Simulation summary

When a N3≡Si• dangling bond near the Si3N4/Al0.25Ga0.75N polar-face interfaces (a-Si3N4/Al0.25Ga0.75N(000-1) N-face, interface 2, 5.1 Å into the a-Si3N4) is calculated with HSE06 (remark: one site in one model; this method missed its lab check), the U_eff (q = 0) is 1.33 eV.

We ran TASK on near-interfacial V_O in an amorphous Hf0.5Zr0.5O2/SiO2 bilayer, both layers amorphous (at a depth of 5.6 Å in amorphous Hf0.5Zr0.5O2 from interface 1, 3-fold coordinated by Zr) (remark: one site in one model; not converged with the cell's size; the same calculation in HSE06 missed its lab check) and found that its U_eff (q = 0) is 0.25 eV and its U_eff (q = -1) is 0.21 eV.

We ran HISS on an interstitial H atom close to the interface between SiO2 and 4H-SiC(1-100) (0.1 Å into the 4H-SiC from interface 1, bonded to 1 O at charge +1, bonded to 1 O at charge -1) (remark: one site in one model; the H stays a proton, with its electrons on the stack's own atoms; its depth differs with its charge; the same calculation in HSE06 missed its lab check) and found that its U_eff (q = 0) is 0.54 eV.

We ran TASK on O interstitial near the amorphous SiO2/amorphous InGaZnO4 interface (1.7 Å into the amorphous InGaZnO4 from interface 2, bonded to 1 O at charge +2, bonded to 1 Ga + 1 In + 1 Zn at charge -2) (remark: one site in one model; not converged with the cell's size; the same calculation in HSE06 missed its lab check) and found that its U_eff (q = +1) is 0.48 eV, its U_eff (q = 0) is 1.06 eV and its U_eff (q = -1) is -0.53 eV.

We ran r2SCAN on interstitial O in amorphous InGaZnO4 of low density (4.75 g/cm³) (at a site where it rests at charge 0 as a peroxide ion, with O bonded to Ga at 1.89 Å, In at 2.15 Å, and O bonded to Zn at 2.05 Å, In at 2.22 Å) (remark: a learned potential made the glass; not checked against measurements, and a related check on crystals missed; a single hole may be bound too weakly; one site in one model; includes a lasting rearrangement of the glass; a lower form of another sort isn't counted) and found that its U_eff is -0.46 eV.

We ran HSE06 on an interstitial O2 molecule in a-InZnO with In:Zn = 5:1 (site: beside a void, form at q = 0: triplet O2, metal bonds: none on either O) (remark: a learned potential made the glass; not checked against measurements, and a related check on crystals missed; one site in one model; includes a lasting rearrangement of the glass) and found that its U_eff is 0.10 eV.

When N_O in amorphous In-Ga-Zn-O (In:Ga:Zn = 1:2:1) (site: O, original bonds: O–Zn 1.87 Å, O–Zn 1.91 Å, O–In 1.99 Å) is calculated with HSE06 (remark: a learned potential made the glass; not checked against measurements, and a related check on crystals missed; a single hole may be bound too weakly; one site in one model; includes a lasting rearrangement of the glass), the U_eff is 0.25 eV.

When H interstitial near the amorphous Al2O3/amorphous SiO2 interface (depth of 3.6 Å in amorphous SiO2 from interface 2, 1 O neighbor(s) in charge state +1, 1 Si neighbor(s) in charge state -1) is calculated with HSE06 (remark: one site in one model; a lower state of another sort isn't counted; this method missed its lab check), the U_eff (q = 0) is -1.68 eV.

We ran r2SCAN on N_O in amorphous In-Ga-Zn-O (In:Ga:Zn = 4:2:3) (site-averaged) (remark: a learned potential made the glass; not checked against measurements, and a related check on crystals missed; a single hole may be bound too weakly) and found that its U_eff is 0.29 eV.

We ran HSE06 (relaxed in HSE06) on a peroxide O-O dimer (self-trapped holes, defect charge +2) in amorphous In-Ga-O (1:5 In:Ga) (on atoms within a few Å of an O site at the top of the valence band, originally bonded to Ga at 1.77 Å, Ga at 1.79 Å) (remark: a learned potential made the glass; not checked against measurements, and a related check on crystals missed; one site in one model) and found that its U_eff is -0.13 eV.

When near-interfacial V_O in an amorphous Al2O3/InGaZnO4 bilayer, both layers amorphous (a-Al2O3 side, 0.4 Å from interface 2, local coordination 2 Al + 2 In) is calculated with TASK (remark: one site in one model; includes a wider rearrangement of the stack; not converged with the cell's size; an unsure charge correction; a lower structure may be missing; the same calculation in HSE06 missed its lab check), the U_eff (q = +1) is -1.52 eV.

We ran HSE06 on interstitial O in non-crystalline Ga-Zn oxide of metal ratio Ga:Zn = 2:1 (at a site where it rests at charge 0 as a peroxide ion, with O bonded to Ga at 1.89 Å, Ga at 2.00 Å, Zn at 2.45 Å, and O bonded to Zn at 1.97 Å, Ga at 2.07 Å) (remark: a learned potential made the glass; not checked against measurements, and a related check on crystals missed; a single hole may be bound too weakly; one site in one model) and found that its U_eff is -0.97 eV.

When interstitial O in non-crystalline In-Ga oxide of metal ratio In:Ga = 3:1 (site that at defect charge 0 hosts a peroxo group, with three O–In bonds of 2.13, 2.32 and 2.38 Å from one O and two of 2.14 and 2.15 Å from the other) is calculated with HSE06 (remark: a learned potential made the glass; not checked against measurements, and a related check on crystals missed; a single hole may be bound too weakly; one site in one model; includes a lasting rearrangement of the glass), the U_eff is -0.44 eV.

We ran HISS on a Si dangling bond (backed by three Si, a centre of the Pb family) near the interface of SiO2 on (111) silicon (model 2) (at a depth of 1.1 Å in the Si from interface 2) (remark: one site in one model; the same calculation in HSE06 failed its lab check) and found that its U_eff (q = 0) is 1.10 eV.

We ran DD-PBE0 on O interstitial in 10:1:1 (In:Ga:Zn) amorphous In-Ga-Zn oxide (site relaxing to a peroxide at q = 0, d(O–In) = 2.12 Å and d(O–Ga) = 2.15 Å on the first O, d(O–In) = 2.17, 2.18 Å on the second) (remark: a learned potential made the glass; not checked against measurements, and a related check on crystals missed; a single hole may be bound too weakly; one site in one model; a lower form of another sort isn't counted) and found that its U_eff is -0.71 eV.

When interstitial O in amorphous In2O3 (at a site where it rests at charge 0 as a peroxide ion, with O bonded to In at 2.23 Å, In at 2.31 Å, In at 2.49 Å, and O bonded to In at 2.16 Å, In at 2.43 Å) is calculated with DD-PBE0 (remark: a learned potential made the glass; not checked against measurements, and a related check on crystals missed; a single hole may be bound too weakly; one site in one model), the U_eff is -0.66 eV.